{"formula": "AgInAt4", "sg": "I-4", "case": "-0.8% (001) biaxial strain", "xc": "DFT-PBEsol", "remark": "doubtful", "mean electronic relative permittivity": 6.547, "long-wavelength refractive index (mean over directions)": 2.559}